Computed values

Task: estimate the PBEsol ΔSCF on r2SCAN+rVV10 geometries result for an N atom (in NH; bonded to H, and to C and Si of the surface) of reacted atomic N (turned into CH3N (with CH3 from the slab, on Si)) on amorphous SiO2 with 4.1 Si-CH3 per nm² (coverage 0.69 per nm²) (remark: not checked against measurements; one small patch, and a learned potential made the glass; other products may be lower).
Answer: shift in N 1s core ionisation energy relative to nitrogen attached to 3 H in NH3 gas -1.24 eV

Q: What does r2SCAN ΔSCF on r2SCAN+rVV10 geometries give for an N atom (bonded to Ta of the surface) of adsorbed atomic N on distorted cubic TaN(100) without adsorbates (surface concentration Γ = 0.65 nm⁻²) (remark: not checked against measurements; the thin slab distorts; the surface is metastable, as it has a lower form; the slab is probably too thin, so it may be 0.4 eV off; a bond of the surface opens)?
A: The N 1s BE shift from N with 3 bonded H neighbors in NH3 vapor (WF of the adsorbate-free surface added) is -7.37 eV, the nitrogen 1s chemical shift (initial-state part, relative to nitrogen bonded to 3 H in NH3 vapour, after adding the work function of the surface without adsorbates) is -2.25 eV and the final-state (FS) term of the N 1s CLS (ref. N bound to 3 H in NH3 gas, adsorbate-free surface WF added) is -5.12 eV.

Task: estimate the RPBE ΔSCF on r2SCAN+rVV10 geometries result for an N atom (bonded to 2 C and Zr) of intact adsorbed Zr(NMe2)4 on bare W(110) (coverage 0.88 per nm²) (remark: not checked against measurements; at best metastable, as a reacted form is lower; the hole is probably overscreened in this small cell; a charge-transfer final state, so the main line may lie higher).
Answer: N 1s XPS chemical shift vs. N bonded to 2 C and Zr in gas-phase Zr[N(CH3)2]4 (adsorbate-free surface work function added) 0.00 eV

Task: estimate the HSE06 ΔSCF on r2SCAN+rVV10 geometries result for an N atom (in C6H18N3Ti; bonded to 2 C and Ti) of the adsorbed product of the step Ti(NMe2)4 → Ti(NMe2)3* + NMe2* on bare AlN(10-10) surface (surface concentration Γ = 1.08 nm⁻²) (remark: not checked against measurements; the product may have lower forms).
Answer: N 1s core-level shift with respect to N bound to 2 C and Ti in gaseous Ti(NMe2)4 0.09 eV